## TlSnF3 (R-3, no. 148)
rVV10 results
ΔHf: -2.20 eV per atom

## MgTaNi2 (P4/mmm, no. 123)
OFR2 results
ΔHf: -0.18 eV per atom

## TaRu2Si (P4/mmm, no. 123)
HSE06 hybrid DFT results
remark: doubtful: it includes the strain energy of another functional's geometry
ΔHf: -0.69 eV per atom

## Tl2GeSeTe (P21/m, no. 11)
vdW-DF-cx results
remark: doubtful: it includes the strain energy of another functional's geometry
ΔHf: -0.26 eV per atom

## Mg2Pd (I4/mmm, no. 139)
PET-OMat-S (machine-learned potential) results
ΔHf: -0.52 eV per atom

## Ag2CdSnTe4 (I-42m, no. 121)
revTPSS results
remark: doubtful: it includes the strain energy of another functional's geometry
ΔHf: -0.12 eV per atom

## Cd5OTe4 (I-4m2, no. 119)
r2SCAN meta-GGA results
ΔHf: -0.60 eV per atom

## LaRuBN (P4/nmm)
MACE-MPA-0 (machine-learned potential) results
ΔHf: -0.97 eV per atom

## TiNi4 (I4/m)
MACE-MPA-0 (machine-learned potential) results
ΔHf: -0.31 eV per atom

## BaCaZn2Ge2 (P-3m1, no. 164)
r2SCAN meta-GGA results
ΔHf: -0.61 eV per atom

## Na2BiH (I4mm, no. 107)
PET-OMAD-S (machine-learned potential) results
ΔHf: -0.17 eV per atom

## Ti3Zn2Ga (P-3m1, no. 164)
PET-OMat-S (machine-learned potential) results
ΔHf: -0.28 eV per atom